Calculations on an In atom (with a share of the trapped electrons; neighbours O at 2.20 and 2.57 Å; nearest metal In at 3.46 Å; 2.91 Å from the defect) at interstitial H (charge -1; as a hydroxyl; nearest metals Zn at 2.4 Å, Zn at 2.4 Å, Ga at 2.6 Å, In at 2.9 Å and In at 3.5 Å) in low-density non-crystalline InGaZnO4 (mass density 5.24 g/cm³) with LAK on r²SCAN geometries (remark: such values missed their lab check, which had only other elements; a learned potential made the glass; it may ionize in a larger cell; metals trap two of the electrons, and in HSE06 such forms are almost never as stable as charge +1) yield a ¹¹⁵In nuclear quadrupole coupling constant (C_Q) of -348 MHz and a quadrupole asymmetry parameter η of 0.26.
With DFT-PBEsol, we obtain for a single Rh adatom on α-cristobalite SiO2(101) with 4.9 F per nm² (unreacted with the surface) (remark: the same calculation in r2SCAN+rVV10 missed its lab check; an atom lies within the surface) an Eb = E_slab + E_atom − E_slab+atom of 1.44 eV.
Calculations on the band of the wag of SiH2 bonded to Ge and Si (one mode per cell) at the reacting site before the step SiH2* → SiH* + H* (bridging neighbouring atoms of two dimers in one row (Si and Ge)) on (001)-oriented silicon (2×1 surface, bare apart from the active site) (2.4 nm² supercell) with DFT-PBEsol (remark: not checked against measurements) yield an IR intensity per cell with the field normal to the surface of 0.2 km/mol.
Calculations on COH* → OH* + C* on Ru(0001) with rev-vdW-DF2 (remark: this method missed its lab check) yield an Ea from the adsorbed reactant of 1.15 eV.
Calculations on BCl3 adsorbed on the clean m-HfO2(-111) surface (molecular adsorption, coverage 0.76 nm⁻²) with r²SCAN+rVV10 yield an E_def(surface) of 1.24 eV, a ΔE_def of the adsorbate of 2.38 eV, an adsorbate-surface interaction energy E_int at the adsorbed geometry of -6.57 eV, a nonlocal correlation contribution to the adsorption energy (dispersion) of -0.43 eV, an adsorption ΔZPE of 0.03 eV and a highest normal-mode wavenumber of the adsorbate in the harmonic approximation of 1189 cm-1.
With rev-vdW-DF2, we obtain for Ir(acac)(CO)/Ir(211) (acac: acetylacetonate) a q_ads (Bader) of -0.33 e, a change in work function due to adsorption of one adsorbate per 1.82 nm² of -0.37 eV and an upper end of the adsorbate's harmonic vibrational spectrum of 3071 cm-1.
Calculations on COH* dissociation to CO* + H* at the (111) surface of molybdenum with rev-vdW-DF2 (remark: not checked against measurements) yield an energy of reaction with all species adsorbed separately of -0.92 eV.
With r²SCAN + Landauer transport, we obtain for 6.9 H atoms per nm² between two CsCl-type NiAl(110) crystals (bottom layer named first, in-plane close-packed directions parallel) (remark: this method missed its lab check on sharp joins of pure metals; an idealized interface; a lower structure may exist) a resistance–area product (RA) of 0.404 fΩ m², a mean reflection coefficient for electrons of 29.3 % and a Landauer conductance per unit area of 0.7257 ×10¹⁵ S/m².
Calculations on the etch step (*N)2SiF2 + MeOH(g) → (*N)SiF2(OCH3) + *NH (MeOH breaking the Si-N back bond; once the site has reacted with 1 HF; the site also has a dative bond to *NH2) on β-Si3N4(0001) with 6.0 NH2 and 6.0 NH per nm² (1.50 nm² cell) with RPBE//r²SCAN+rVV10 (remark: not checked against measurements; other bonds change too) yield a reaction energy ΔEr (product relative to isolated reactants) of -0.75 eV and a product energy relative to the separated reactants at the best site found of -0.75 eV.
With transition-state theory on r²SCAN+rVV10, we obtain for acetic acid adsorbed on a-MoO3 with 4.1 OH/nm² (Mo native oxide model) (1.46 nm² surface unit cell) (remark: not checked against measurements; one patch of a glass that a learned potential made) an Arrhenius desorption activation energy of the intact molecule at 250 °C of 1.07 eV, a log10 A (s⁻¹), molecular desorption, 250 °C of 17.5, a log10 k_des (k_des in s⁻¹) for desorption of the intact molecule at 150 °C of 4.8, a log10 k_des (k_des in s⁻¹) for desorption of the intact molecule at 250 °C of 7.3, a log10 k_des (k_des in s⁻¹) for desorption of the intact molecule at 350 °C of 8.9 and a log10 k_des (k_des in s⁻¹) for desorption of the intact molecule at 450 °C of 10.1.
With r²SCAN + Boltzmann transport with a constant mean free path, we obtain for Pt5InAs (P4/mmm) (geometry optimized at the r²SCAN level) (remark: this method missed its lab check; a component's sign depends on the scattering that is assumed; the bands' parts of the mean Hall coefficient nearly cancel, so unequal scattering could change even its sign) a normal Hall coefficient at 295 K (low field along a, negative for n-type conduction) of -2.30 ×10⁻¹⁰ m³/C, an ordinary weak-field Hall coefficient at 295 K with the field along the c axis (negative for electron-like carriers) of 15.3 ×10⁻¹⁰ m³/C and a directionally averaged low-field Hall coefficient R0 at T = 295 K of 3.56 ×10⁻¹⁰ m³/C.
Calculations on layered hexagonal AlN doped with 16.7 cat% Sc, held flat (pinned to the wurtzite polymorph's (0001) surface mesh, biaxial in-plane strain of -3%, cation disorder from a single Al40Sc8N48 SQS) with HSE06 on r²SCAN+rVV10 geometries (remark: this method missed its lab check) yield a calculated E_gap (counting any defect levels) of 3.38 eV.
Calculations on the reactant complex of the gas-phase reaction HfCp2Cl2 + SiF(OH)(OSiH3)2 → Hf(OSiF(OSiH3)2)Cp2Cl + HCl (singlet; second reactant: a molecular model of a silanol beside a fluoride; surface modeled: silica) with PW6B95-D3(BJ)//ωB97X-D3(BJ) (remark: not checked against measurements) yield a ΔH(298 K) relative to separated reactants of -44.6 kJ/mol.
With DFT-HSE06, we obtain for a C atom occupying a N lattice site (C_N) in c-boron nitride (charge 0, spin 1/2, about C3v symmetry, nucleus: N with 4 B at 1.56 to 1.59 Å, 2.5 Å from the atom with the most spin, mean of 3 alike) a Np↑ − Np↓ in the atom's PAW sphere of 0.040 electrons.
Calculations on an isolated neutral V–Hg atom pair (lowest-energy state found, classical scattering from the repulsive branch, as a function of c.m. collision energy) with scalar-relativistic LDA (remark: not checked against measurements) yield a σMT(E = 100 eV) of 4.55 Å², a σMT(E = 300 eV) of 2.85 Å², a σMT(E = 1000 eV) of 1.59 Å² and a σMT(E = 3000 eV) of 0.863 Å².
Calculations on Ce-doped t-ZrO2 (P42/nmc) at 12.5% of cation sites, with dopants filling successive neighbouring cation planes perpendicular to the polar-phase b axis (supercell of Zr28Ce4O64, σij = 0 for all components) with DFT (LDA) (remark: not checked against measurements) yield a ⟨ε∞⟩ of 5.89.